Calculated properties

Compound & Space group & System & Theory & Remark & Isotropic ¹³C hyperfine coupling constant [MHz] & ¹³C anisotropic hyperfine parameter b (A∥ = a + 2b) [MHz] \\
\hline
C & Fd-3m & vacancy of C next to a vacancy of C, charge -1, spin 1/2, about Cs symmetry, nucleus: C with 4 C at 1.54 to 1.55 Å, 2.46 Å from the atom with the most spin, mean of 4 alike & r2SCAN on HSE06 geometries & may be spin-contaminated; in a test radical the isotropic part was over 25% off the all-electron value & 29.8 & 3.67 \\
3C-silicon carbide & F$\bar{4}$3m & substitutional Mn on the Si site, 3C polytype, charge -1, spin 2, about Cs symmetry, nucleus: C with 3 Si at 1.82 to 1.86 Å and 1 Mn at 2.01 Å, 2.01 Å from the atom with the most spin, mean of 2 alike & r2SCAN on HSE06 geometries & in a test radical the isotropic part was over 25% off the all-electron value & -7.82 & -1.22 \\